| formula | space group | method | ΔE<sub>f</sub> [eV/atom] | measured |
|---|---|---|---|---|
| hexagonal In<sub>5</sub>Ir<sub>9</sub>B<sub>4</sub> | P-62m | r2SCAN | -0.29 | - |
| Cd4ZnTe5 | I-4 | r²SCAN+rVV10 | -0.52 | - |
| hexagonal Ni<sub>3</sub>Co | P6<sub>3</sub>/mmc | r2SCAN | 0.02 | - |
| monoclinic MoWV<sub>3</sub> | C2/m | r2SCAN | -0.09 | - |
| MoTeSe | P-3m1 | r²SCAN+rVV10 | -0.50 | - |
| hexagonal PbInBa | P6<sub>3</sub>/mmc | r2SCAN | -0.67 | - |
| Sr3Ni4Zn4 | Immm | r2SCAN | -0.06 | - |
| monoclinic GeSbSe | C2/m | r²SCAN+rVV10 | -0.10 | - |
| Lu4Zr3O12 | P-1 | r2SCAN | -3.82 | - |
| tetragonal BeCr<sub>5</sub>B<sub>4</sub> | P4/m | r2SCAN | -0.36 | - |
| cubic PbAuSc | F-43m | r2SCAN | -0.66 | - |
| beta-selenium dioxide | - | r²SCAN+rVV10 | -0.75 | SeO2 (P42/mbc): formation enthalpy = -0.7787 eV/atom (298 K) |